Computed values

tetragonal ordered In0.4Al0.6As (space group I-4m2), at 1 GPa; DFT-r2SCAN (remark: without LO-TO splitting); highest zone-center phonon: 380 cm-1